Calculated properties

crystal; symmetry; functional; remark; enthalpy of formation [eV atom⁻¹]
cubic Y2Si2O7; Fd-3m, no. 227; r2SCAN+rVV10; -; -3.44
orthorhombic ZrZnSb2; Amm2, no. 38; SCAN; doubtful: it includes the strain energy of another functional's geometry; -0.41